1. ordered In0.25Al0.75As0.75Sb0.25 (space group Cm): hybrid DFT (HSE06) atomic volume 25.8 Å^3/atom